ZnCuAg<sub>2</sub> (space group P4mm); r2SCAN+rVV10 (remark: without LO-TO splitting); highest zone-center phonon: 201 cm⁻¹